Simulation summary

rhombohedral Al2Zn3Te6 [R3]; r²SCAN+rVV10 and r²SCAN (remark: signs depend on the cell's orientation); piezoelectric stress coefficient (e11) 0.05 C/m²; piezoelectric stress coefficient (e14) 0.02 C/m²; piezoelectric stress coefficient (e15) -0.04 C/m²; piezoelectric stress coefficient (e22) 0.00 C/m²; piezoelectric stress coefficient (e31) -0.06 C/m²; piezoelectric stress coefficient (e33) -0.06 C/m²